Computed values

Formula	Space group	System	Theory	Result
TaWSe4	-	Fe substituting for Ta in a sheet, 1 in 6	r²SCAN	total spin moment m_s of the cell 2.348 μ_B; largest single-site spin moment (m_max) 1.266 μ_B
orthorhombic Ti₂CN	Amm2	neutral nitrogen vacancy (V(N)) (site 3 of 3), 24-atom host supercell	PBEsol	mean radial shift ⟨Δr⟩ of the defect's first neighbours (negative if inward) 0.082 angstrom; maximum host-atom displacement Δr_max 0.093 angstrom